DFT results

Ti4C3O in Cmmm by DFT (PBEsol) → heat of formation -1.4 eV per atom
La4Sc in R-3m, at 0.5 GPa by HSE03 → DOS within ~0.2 eV of EF 1.245 states/eV per atom
Ca2BiSb2 in Immm, +2.4% biaxial strain in the (100) plane, other dimensions held by DFT (r2SCAN) → DOS within ~0.2 eV of EF 0.430 states/eV per atom, strain energy per atom 10.26 meV/atom, mean in-plane normal stress in the tension-positive convention 2.103 GPa
MoPt2-type WPt2 by DFT (r2SCAN) → DOS within ~0.2 eV of EF 0.535 states/eV per atom, avg. Fermi velocity vF 5.834 10⁵ m/s
In3Al2P3As2 in R3m, at 1.5 GPa by DFT (r2SCAN) → calculated direct gap Eg,dir 1.255 eV
ordered Si0.4Ge0.6 in R-3m by DFT (PBEsol) → calculated direct gap Eg,dir 0.576 eV
L12 ZrRh3 in Pm-3m by DFT (r2SCAN) → ρ(300 K) 12 μΩ·cm
Sc6Sn2N in Fm-3m by DFT (LDA) → V/N 19 Å^3/atom